DFT results

Al2Co4HfMn (P4/mmm), (100) surface by r²SCAN → surface energy σ 2.29 J/m²
ordered Cs0.5Rb0.5Pb (I41/acd), temperature: 300 by Boltzmann equation in r²SCAN+rVV10 → average κ_lat (r2SCAN+vdW, 300 K) 0.21 W/(m K), lowest directional κ_L at 300 K (r2SCAN, phonon BTE) 0.20 W/(m K), highest-to-lowest directional ratio of lattice thermal conductivity κ_l at 300 K obtained by solving the BTE with r2SCAN force constants 1.17, r2SCAN BTE mode-averaged phonon linewidth normalized by frequency at 300 K 6.20 %, fraction of the phonon thermal conductivity carried by interband tunneling at 300 K (r2SCAN BTE) 33.66 %